DFT results

According to transition-state theory on optB88-vdW//r2SCAN+rVV10, RuO4 adsorbed on a full inhibitor layer of 1,3-dimethylimidazol-2-ylidene (bound by IMe → C5H7N2* + ½ H2; 3.4 per nm²), less one molecule per cell, on clean Cu(111) (1.48 nm² periodic slab, gas held at 10 Pa) (remark: not checked against measurements; the inhibitors move aside, over an unknown barrier; with estimated vibrations) has a log10(θ) at adsorption-desorption equilibrium for the intact molecule, 250 °C, reactions ignored of 0.0. According to PBE0-D3(BJ)//ωB97X-D3(BJ), the gas-phase dissociative electron attachment e⁻ + Hdmae → (CH3)2NCHCH2OH⁻ + H (parent molecule: 2-dimethylaminoethanol) (remark: not checked against measurements) has a thermochemical threshold E_th(0 K) of 3.58 eV. According to r2SCAN+rVV10, single Cr atom on freestanding monolayer 1H-WSe2 with one W and three adjacent Se atoms removed from the upper face (initial adsorption site, atom arriving from below) has a q_Bader(Cr) of 0.86 e, a Hirshfeld atomic spin moment, Cr of 3.14 μ_B, a total magnetic moment of 2 μ_B, a d_min(Cr–Se) of 2.42 Å and a d_min(Cr–W) of 2.91 Å. At the PBEsol on HSE06 geometries level, a complex of the oxygen self-interstitial and hydrogen at an interstitial site (O_i–H_i) in quartz (silica) (P3221) (charge 0, spin 1/2, about C1 symmetry, nucleus: Si with 4 O at 1.60 to 1.61 Å, 2.9 Å from the atom with the most spin) (remark: the isotropic part lacks core polarization) shows a ²⁹Si Fermi contact term of 2.77 MHz and a b(²⁹Si) (A∥ = a + 2b) of -0.52 MHz. At the optB88-vdW//r2SCAN+rVV10 level, the reaction [C6H13S]* + HfCl4 → Cl* + [C6H13S]HfCl3 at a full inhibitor layer of hexanethiol (bound by HexSH → C6H13S* + ½ H2; 6.1 per nm²), less one molecule per cell, on clean W(110) (1.48 nm² supercell) (remark: not checked against measurements; the reference layer relaxed to a lower form) shows a net reaction energy with reactants and products at infinite separation of 2.44 eV. At the PBE0-D3(BJ)//ωB97X-D3(BJ) level, gaseous HCNH (name: iminomethyl radical) shows an adiabatic ionization potential of 7.25 eV. At the ωB97M(2)//PBE0-D3(BJ) level, the gas-phase reaction [Mo(OEt)4]2 → 2 Mo(OEt)4 (remark: not checked against measurements; a ground state's spin is unsure) shows a dissociation enthalpy ΔH at 298 K of 208.8 kJ mol⁻¹. According to CCSD(T)//PBE0-D3(BJ), the gas-phase reaction PCl2(OtBu) → PCl2 + OtBu (remark: not checked against measurements) has a reaction enthalpy for bond cleavage at 298 K of 361.6 kJ mol⁻¹. According to HISS, a single N-for-O substitution in an amorphous oxide with cation composition In:Ga:Zn = 3:1:1 (original O-site coordination: 1 Ga + 2 In at 1.83, 2.07 and 2.20 Å, respectively) (remark: a learned potential made the glass; not checked against measurements, and a related check on crystals missed; a single hole may be bound too weakly; one site in one model) has a (0/+) CTL below the CBM of 1.30 eV, a (-/0) CTL below the CBM of 0.37 eV, a (0/+) CTL above the VBM of 1.77 eV and a (-/0) CTL above the VBM of 2.70 eV. At the DD-PBE0 level, the F_O defect in a-Ga-Zn-O (Ga/Zn = 1/5) (O site, originally CN = 4 with r(O–Zn) = 1.82, 2.05, 2.12, 2.18 Å) (remark: a learned potential made the glass; not checked against measurements; one site in one model) shows an energy of reaction of ½F2 with the oxygen vacancy of charge 0 to give a filled site of charge +1 (Fermi level at the bottom of the conduction band, negative if energetically favourable) of -3.47 eV and an energy of reaction of ½F2 with the oxygen vacancy of charge +2 to give a filled site of charge +1 (Fermi level at the bottom of the conduction band, negative if energetically favourable) of -4.83 eV. According to PBE0-D3(BJ)//ωB97X-D3(BJ), the gas-phase silylation WH2Cp2 + SiH4 → WH2(SiH3)Cp + CpH (remark: not checked against measurements; strong spin-orbit coupling is left out) has a relative enthalpy ΔH of the singlet TS in step 2 of 2 at 298 K (separated reactants as zero) of 136.9 kJ mol⁻¹. At the rev-vdW-DF2 level, BH2 on F/Ru(0001) at an F precoverage of 11.8 atoms/nm² (surface cell area 1.02 nm²) shows a d_min(B–Ru), adsorbate B to surface Ru of 2.11 Å, a d_min(H–Ru), adsorbate H to surface Ru of 1.75 Å and a d_max(B-H) within the adsorbate of 1.34 Å. At the transition-state theory on r2SCAN+rVV10 (no better than guessing on published processes) level, the initial uptake of bis(ethylcyclopentadienyl)ruthenium after the inhibitor bis(dimethylamino)dimethylsilane (100 Pa; a layer with a one-molecule gap in each cell wherever it stays, which leaves SiOCH with none) on clean W(110) vs. SiOCH modelled as methylated a-SiO2 with 2.8 Si-CH3/nm² and 1.4 OH/nm² (10 Pa precursor partial pressure) (remark: this method missed its lab check on sticking probabilities; first steps on ideal surfaces, not a film's selectivity; one patch of a glass that a learned potential made; the slab may have a lower form; this approach missed its lab check on selectivity; uptake on SiOCH may be too high; uptake on W(110) may be too high) shows a log10(R_W(110)/R_SiOCH) for uptake at 250 °C of 18.6 and a log10(R_W(110)/R_SiOCH) for uptake at 350 °C of 15.6. According to LAK on r2SCAN geometries, an In atom (bonded to 6 O at 2.13 to 2.47 Å) in amorphous multicomponent oxide with In, Ga and Zn cations in a mole ratio of 4:1:1 (undefected host, quenched structure no. 1) (remark: such values missed their lab check, which had only other elements; a learned potential made the glass; the sign means little, as η is near 1) has a ¹¹⁵In quadrupole coupling C_Q (eQV_zz/h) of 167 MHz. At the CCSD(T)//ωB97X-D3(BJ) level, the gas-phase dissociative electron attachment e⁻ + Sn(OH)(OiPr) → Sn(OiPr)⁻ + OH (remark: not checked against measurements) shows a thermochemical threshold E_th(0 K) of 3.16 eV. At the LDA level, Ce-alloyed polar Pca2₁ HfO2 with Ce on 12.5% of cation sites (0 GPa, Hf28Ce4O64 quasirandom supercell, single configuration) shows an average clamped static dielectric constant of 23.8, a κ along the long axis a (static, fixed strain) of 21.1, a static dielectric constant along b at fixed strain of 25.6 and an ε_cc(0) at fixed strain, c being the polar axis of 24.7.